Simulation summary

MoN(0001)/w-Zn0.67Mg0.33O(0001)/MoN(0001) junction in short circuit with N termination of both electrodes, 8-cation-plane film, minority cations ordered in zigzag chains, NiAs-prototype MoN strained to the film's in-plane lattice, idealized abrupt single-domain geometry, layer index increasing along P
functional: r2SCAN+rVV10
remark: not checked against measurements; an electrode reconstructed
mean cation Bader charge in cation plane 7: 1.41 e
mean cation Bader charge in cation plane 8: 1.43 e